Within rev-vdW-DF2, gaseous Ga(C3H9Sb)Cl3 (C3H9Sb has SMILES [CH3][Sb]([CH3])[CH3]) (from the crystal with space group Pnma, 4 formula units per primitive cell) is found to have a smallest harmonic vibrational wavenumber ν̃_min of 9 cm^-1.
Within rev-vdW-DF2, gaseous Mg(C8H20N2)(hfac)2 (C8H20N2 has SMILES CCN(CC)CCN(C)C) (from the crystal with space group P21/c, 4 formula units per primitive cell, an ordered model of a disordered crystal) is found to have a smallest harmonic vibrational wavenumber ν̃_min of 12 cm^-1.